Simulation summary

[LAK on r²SCAN geometries] non-crystalline In–Ga–Zn oxide with [In]:[Ga]:[Zn] = 10:1:1, O atom (bonded to 3 In and 1 Zn; 3.23 Å from the defect) at an O vacancy with one H 3.3 Å away (charge -1; as H on metal; the missing O was bonded to 2 Ga and 1 Zn; the metals nearest to the vacant site are Ga at 1.6 Å, In at 2.0 Å, Ga at 2.2 Å, Zn at 3.3 Å and In at 3.7 Å) (remark: such values missed their lab check; a learned potential made the glass; it may ionize in a larger cell; metals trap two of the electrons, and in HSE06 such forms are almost never as stable as charge +1; includes a lasting rearrangement of the glass): ¹⁷O C_Q = -2.60 MHz
[LAK on r²SCAN geometries] amorphous Ga-Zn oxide (Ga:Zn = 1:5), O atom (bonded to 1 Ga and 3 Zn; 3.36 Å from the defect) at an O vacancy with one H 2.3 Å away (charge -1; as H on metal; the missing O was bonded to 1 Ga and 3 Zn; the metals nearest to the vacant site are Zn at 1.3 Å, Ga at 1.5 Å, Zn at 2.0 Å, Zn at 2.4 Å and Zn at 3.5 Å) (remark: such values missed their lab check; a learned potential made the glass; metals trap two of the electrons, and in HSE06 such forms are almost never as stable as charge +1): ¹⁷O C_Q = 2.15 MHz
[r²SCAN with semicore states] non-crystalline In–Ga–Zn oxide with [In]:[Ga]:[Zn] = 5:1:3, O atom (bonded to 1 Ga and 3 Zn at 1.87 to 2.11 Å), no defects, quench #5 (remark: such values missed their lab check; a learned potential made the glass; the sign means little, as η is near 1): ¹⁷O C_Q = -2.81 MHz
[DFT-r2SCAN] amorphous gallium-zinc oxide (5:1 Ga:Zn), O atom (bonded to 3 Ga and 1 Zn; 3.70 Å from the defect) at interstitial H (charge -1; as H on metal; nearest metals Ga at 1.5 Å, Ga at 2.4 Å, Ga at 2.6 Å, Ga at 3.0 Å and Ga at 3.1 Å) (remark: such values missed their lab check; a learned potential made the glass; usually not the lowest form at this charge): ¹⁷O C_Q = 3.50 MHz, EFG tensor asymmetry = 0.81